Formula  Symmetry  Method  Density of electronic states g(E) within roughly 0.4 eV on either side of the Fermi level [states/eV per atom]
Ba2Au6AlTl5  Pm  DFT (r2SCAN)  0.368
triclinic GaAl2Zn3Au3Ta3  #2  DFT (r2SCAN)  0.382